Computed values

According to DFT (PBEsol), CuPt-ordered GaP0.5As0.5 (R3m, rhombohedral) (at 0.5 GPa) has a lowest optical phonon at the zone centre (negative if imaginary) of 66.75 cm⁻¹. At the r2SCAN meta-GGA level, orthorhombic AuCu3 (Pmm2, orthorhombic) shows an energy of formation of 0.01 eV per atom. Experimentally, AuCu3 (phase not stated) has a formation enthalpy of -6.84 kcal/mol (298.15 K).